crystal, case, method, mean bond length ⟨d(As–host)⟩ in the adatom configuration [Å], d_avg(As–host) for the bonds of top-layer As [Å]
clean Si(001)-(2×1) with a top layer of Sb, "reaction As (adatom) + Sb (top layer) → As (top layer) + Sb (adatom) (incorporation of an adatom), 2.36 nm² surface cell", r2SCAN+rVV10, 2.64, 2.46